Calculated properties

| crystal | space group | system | functional | remark | E_int of the pair (< 0 for attraction) [eV] |
|---|---|---|---|---|---|
| In₂Al₆SnSb₇ | Imm2 | distant dopant pair | PET-OMAD-S (machine-learned potential) | doubtful: the cells may differ in a second way, such as a distortion that only some of them made, so their differences needn't come from the stated change | -0.100 |
| LaTi₇Ni₄ | Imm2 | distant dopant pair | SevenNet-l3i5 (machine-learned potential) | - | 0.177 |